We ran DFT-PBEsol on BaSbBr (space group Fdd2) and found that its length of lattice vector a is 5.150 Å, its unit-cell edge length b is 10.25 Å, its c-axis lattice parameter is 17.15 Å, its density is 4.976 g/cc, its average nearest-neighbor distance ⟨d_NN⟩ is 3.079 Å and its shortest interatomic distance is 2.910 Å.